Calculated properties

CeYS2F2 (P4mm) was studied in r2SCAN, where its average atomic basin volume of cerium from Bader analysis equals 17.5 Å^3, its average atomic basin volume of yttrium from Bader analysis equals 13.4 Å^3, its average atomic basin volume of sulfur from Bader analysis equals 24.9 Å^3 and its average atomic basin volume of fluorine from Bader analysis equals 11.8 Å^3. Within r2SCAN+rVV10, NpK₂Br₆ (P3̄1m) is found to have an n-type DOS effective mass of 12 m_0, a conduction-band effective DOS at 300 K of 1e+21 cm^-3, an energy offset of the next same-spin conduction band of 0.00 eV, an energy of the opposite-spin conduction band minimum above the CBM of 0.60 eV, a hole mass of 6.4 m_0 and a hole density-of-states effective mass of 8.7 m_0. Zr₄HfN (C2/c) was studied in r2SCAN, where its number of 5d electrons per hafnium atom in filled states equals 2.9, its occupied Hf 5d band centre relative to E_F equals -1.27 eV, its number of 4d electrons per zirconium atom in filled states equals 2.9, its occupied Zr 4d band centre relative to E_F equals -1.61 eV, its number of 2p electrons per nitrogen atom in filled states equals 4.1 and its occupied N 2p band centre relative to E_F equals -4.73 eV. SnNb₄C₂Te (P6̄m2) was studied in r2SCAN, where its unscreened Drude ħω_p equals 4.47 eV, its smallest eigenvalue of the unscreened plasma frequency tensor equals 3.64 eV, its lowest plasmon energy equals 20.00 eV, its Q_LSP (−ε′/ε″) at 633 nm equals 0.24, its solar absorptance α_s (opaque) equals 40 % and its visible light transmittance of a 10 nm film equals 25 %. RhTi3S6 (R-3) was studied in r2SCAN, where its mean ε2 over 800–2500 nm (interband only, no Drude term) equals 23. Within HSE06, Li2CoSnO4 (P2/m) is found to have a computed VBM–CBM gap of 3.4 eV. Within r2SCAN, In₆AgSr₂ (C2/m) is found to have a DOS at E_F of 0.34 per eV per atom. Ba₂CaH₆P₄O₁₆ (P2₁/c) was studied in r2SCAN, where its modulus of rigidity equals 26.1 GPa, its tensile modulus equals 68.0 GPa, its negative ratio of transverse to axial strain equals 0.30, its theoretical density equals 3.41 g/cm³, its modulus of hydrostatic compression equals 54.2 GPa and its universal elastic anisotropy (A_U) equals 0.45. Within r2SCAN, Zn₄Ni₂Sc₃ (C2/m) is found to have a NN Ni–Zn separation of 2.46 angstrom and a NN Sc–Ni separation of 2.67 angstrom. Within r2SCAN+U, AlMnKF₆ (Pnma) is found to have a total magnetic moment per atom of 0.0 μ_B/atom. In experiments on Tl3SbS4 (P1), the density is 6.45 g/cm³ (X-ray density, X-ray diffraction). Within r2SCAN+rVV10, Tl₃SbS₄ (P1̄) is found to have a modulus of rigidity of 9.8 GPa, a tensile modulus of 25.8 GPa, a negative ratio of transverse to axial strain of 0.31, a theoretical density of 6.51 g/cm³, a modulus of hydrostatic compression of 22.6 GPa and a universal elastic anisotropy (A_U) of 0.74. P₂Se (Pm) was studied in r2SCAN+rVV10 shifted to the HSE06 gap, where its computed offset of the absorption onset above the band gap equals 0.52 eV, its photon energy hν at the 10 per micron onset of direct absorption equals 2.59 eV, its direct optical absorption coefficient α at λ = 589 nm equals 1.8 per μm and its limiting efficiency of a 0.5-micrometre-thick solar cell based on the direct absorption spectrum equals 16.4 %.